MACE-MPA-0 (machine-learned potential) run on BaSr2O3 in C2/c, monoclinic finished: formation energy per atom = -2.7 eV atom⁻¹
WC run on FeCoSi in P3m1 finished: net spin moment = 0.9 μB/atom